{"formula": "BaSrTi2O6", "sg": "Fm-3m", "case": "biaxial ε_∥ = +4.5%, (001) plane", "xc": "rigid-ion Morse (force field)", "atomic volume [Å³ per atom]": 13.1}